Al4 Ir1 Pt1 Sc2 in Amm2
functional: r2SCAN
DOS at the Fermi level: 0.52 per eV per atom

Ca2 In4 Sn3 in C2/m
functional: r2SCAN
DOS at the Fermi level: 0.51 per eV per atom

Ge4 La1 Rh2 Y1 in Immm
functional: r2SCAN
DOS at the Fermi level: 0.32 per eV per atom

NaPdPb in Fmmm
functional: r2SCAN
DOS at the Fermi level: 0.40 per eV per atom